[GAM] cubic MnCsCl3 (remark: doubtful: it includes the strain energy of another functional's geometry): energy of formation = -1.65 eV/atom; vs experimental value: MnCsCl3 (MnCsCl3-I, rhombohedral, R-3m): formation enthalpy -228.8 kcal/mol (298 K, solution calorimetry)